Computed values

Within ωB97M-V/SMD//B3LYP-D4 with no outer waters, the aqueous conversion of [Fe(C9H6NO)(H2O)4]²⁺ (octahedral, sextet, ligand bound by 1 phenolic O and 1 ring N) to [Fe(C9H7NO)(OH)(H2O)4]²⁺ (octahedral, sextet, ligand bound by 1 phenolic O, protonated at ring N) (balanced by liquid water; ligand, in any protonation state: 8-hydroxyquinolinate) (remark: not checked against measurements; a ligand is largely a radical, so the oxidation state is only formal) is found to have a standard free energy change ΔG° at 25 °C of 12.6 kJ mol⁻¹.
Within rev-vdW-DF2, one zirconium atom incorporated on the aluminum sublattice of RuAl at 2.1 Å below the Al/Ru-terminated (110) face is found to have a Δz of Zr from the topmost clean-surface atoms (positive outward) of -2.04 Å, an off-site relaxation distance of zirconium of 0.08 Å, a nearest-neighbor Zr–Ru distance of 2.66 Å, a nearest-neighbor Zr–Al distance of 2.98 Å, a net Bader charge of Zr of 1.43 e and a maximum host-atom displacement Δr_max of 0.17 Å.
The C(Si)-Cr(i) associate in diamond cubic Si (Fd-3m, #227) (net spin 5 μB at charge +1 and 4 μB at charge 0, in a metastable form at charge +1) was studied in DFT-HSE06 (remark: the pair isn't bound at some charges), where its mass-weighted displacement ΔQ between charge states +1 and 0 equals 6.11 amu^½ Å and its largest single-atom relaxation between charge states +1 and 0 equals 0.54 Å.
Within harmonic transition-state theory on r2SCAN+rVV10//rev-vdW-DF2, cyclo[CCH2CH2CHCHCH2CH2CH]_ad + O_ad → cyclo[CCH2CH2CHCHCH2CHCH]_ad + OH_ad on the (100) surface of Rh (remark: the same calculation in rev-vdW-DF2 missed its lab check on barriers) is found to have a log10 of the forward rate constant in s⁻¹ at 200 °C, per site at unit coverages of 1.6, a log10 of the forward rate constant in s⁻¹ at 300 °C, per site at unit coverages of 3.5, a log10 of the forward rate constant in s⁻¹ at 400 °C, per site at unit coverages of 4.9 and a log10 of the reverse rate coefficient in s⁻¹ per surface site at 300 °C, for unit coverages of the reacting species of -1.7.